Calculated properties

Calculations on monoclinic Y₃Sc₅O₄ [C2] with r²SCAN yield a mean Sc–neighbor distance (3 nearest neighbors) of 2.271 Å and a mean Y–neighbor distance (3 nearest neighbors) of 2.353 Å.